Simulation summary

Crystal  System  Functional  Remark  Result
gaseous GeMe2(acac)  name: (acetylacetonato)dimethylgermanium  ωB97M-V//ωB97X-D3(BJ)  not checked against measurements  EA (adiabatic, to the rearranged anion) 1.37 eV
exchange reaction Rh(CH2CHCH2)(CO)2(g) + SiH2Cl2(g) → RhCl(CO)2(g) + SiH2ClCH2CHCH2(g)  -  r²SCAN-D4//ωB97X-D3(BJ)  not checked against measurements  TS enthalpy at 298 K relative to separated reactants (singlet pathway, step 2 of 2) 85.3 kJ/mol
chain-C6 adsorbed on Al-terminated Al3Ti(110)  chain-C6: a chain of bare carbon atoms  rev-vdW-DF2  this method missed its lab check  formation energy w.r.t. CH4(g) + H2(g) 10.11 eV
wurtzite GaN with Lu on 41.7% of the cation sites  stress-free, one quasi-random Ga28Lu20N48 cell  LDA  not checked against measurements  ε_⊥(0) relative to c at fixed strain 10.88; static dielectric constant along c at fixed strain 13.39
a free-standing (111) film of 2 cation layers cut from polar orthorhombic (Pca21) Hf0.5Zr0.5O2  polar axis c, Hf and Zr in alternate planes, with 4 H2O taken up on each face per 45 Å² cell  HSE06 on r²SCAN+rVV10 geometries  not checked against measurements  energy of the parent bulk crystal relative to the bulk monoclinic (P21/c) phase 66.5 meV per cation
bare Mo(110)  reaction Mo(NtBu)2(NMe2)2 → Mo(NtBu)2(NMe2)* + NMe2* (Mo(NtBu)2(NMe2)2 = bis(tert-butylimido)bis(dimethylamido)molybdenum) at a full inhibitor layer of aniline (bound by aniline → C6H6N* + ½ H2; 2.6 per nm²), 1.54 nm² cell, gas at 10 Pa  transition-state theory on optB88-vdW//r²SCAN+rVV10  not checked against measurements; from a constrained structure, not a true saddle; the final products' energy is unknown; with estimated vibrations  log10(r_net / s⁻¹) per site at 150 °C, competing reactions neglected -33.4; log10(r_net / s⁻¹) per site at 250 °C, competing reactions neglected -28.5; log10(r_net / s⁻¹) per site at 350 °C, competing reactions neglected -25.1
Si(100)-(2×1), with one H on each dimer atom  etch step (*O)(*Si)(*SiH)SiF + HF(g) → (*Si)(*SiH)SiF2···*OH (HF adding across the Si-O back bond; O inserted in one of its back bonds), 1.18 nm² cell  transition-state theory on HSE06-D3(BJ)//r²SCAN+rVV10  r2SCAN+rVV10 missed its lab check on barriers  log10 reaction rate (s⁻¹ per free site, from gas, 1 Torr, 25 °C) -11.5; log10 reaction rate (s⁻¹ per free site, from gas, 1 Torr, 250 °C) -5.4; log10 reaction rate (s⁻¹ per free site, from gas, 1 Torr, 600 °C) -2.1; log10 of the rate constant in s⁻¹ for reaction from the adsorbed state at 25 °C -7.5; log10 of the rate constant in s⁻¹ for reaction from the adsorbed state at 250 °C 0.8; log10 of the rate constant in s⁻¹ for reaction from the adsorbed state at 600 °C 5.2
short-circuited Mo(110)/Hf0.5Zr0.5O2(001)/Mo(110) capacitor with a polar Pca2_1 film  8 cation planes thick, ordered alloy, bcc Mo strained to fit the film, abrupt single-domain model, polarization counted from cubic fluorite, with 1 O removed for each outermost cation at its top interface, polarized toward the top interface, planes counted from the interface that the polarization points away from  r²SCAN+rVV10  not checked against measurements  average atoms-in-molecules (AIM) charge per cation in cation layer 1 2.42 e; average atoms-in-molecules (AIM) charge per cation in cation layer 2 2.67 e; average atoms-in-molecules (AIM) charge per cation in cation layer 3 2.67 e; average atoms-in-molecules (AIM) charge per cation in cation layer 4 2.67 e; average atoms-in-molecules (AIM) charge per cation in cation layer 5 2.67 e; average atoms-in-molecules (AIM) charge per cation in cation layer 6 2.67 e
an interstitial O2 molecule in amorphous In-Ga oxide (In:Ga = 1:1)  at a site beside a void where it rests at charge 0 as a triplet O2 molecule, with O bonded to no metal, and O bonded to no metal, Fermi level at the conduction band minimum, against O2 gas  HSE06 (relaxed in HSE06)  a learned potential made the glass; not checked against measurements, and a related check on crystals missed; without dispersion; one site in one model  ΔE_f (charge 0) 0.75 eV; ΔE_f (charge -1) 0.43 eV
non-crystalline In–Ga–Zn oxide with [In]:[Ga]:[Zn] = 1:1:2  O atom (bonded to 1 In, 1 Ga and 1 Zn; 3.10 Å from the defect) at an O vacancy (charge 0; the missing O was bonded to 1 Ga and 2 Zn; nearest metals Ga at 1.5 Å, Zn at 1.6 Å, Zn at 1.7 Å, Zn at 3.2 Å and Ga at 3.3 Å)  r²SCAN  not checked against measurements; a learned potential made the glass; with the core hole its sign may differ  ΔE_B(O 1s, initial state) with respect to the pristine-film O average -0.39 eV; change in the atom's initial-state O 1s binding energy on introducing the defect 0.09 eV
amorphous-phase InGaZnO4  Ga atom (bonded to 4 O; to 5 O without the defect; 2.29 Å from the defect) at an O vacancy holding one H (charge +1; as H on metal; the missing O was bonded to 1 In, 1 Ga and 1 Zn; nearest metals In at 1.9 Å, Ga at 2.3 Å, Zn at 2.4 Å, In at 2.8 Å and In at 3.4 Å)  r²SCAN  such values missed their lab check; a learned potential made the glass  ⁷¹Ga quadrupolar coupling constant C_Q 27.8 MHz; quadrupolar asymmetry parameter η_Q 0.66
gas-phase dissociation AlCl(NHtBu) → AlCl + NHtBu  -  PBE0-D3(BJ)//ωB97X-D3(BJ)  not checked against measurements  bond dissociation energy (BDE) at 0 K 2.27 eV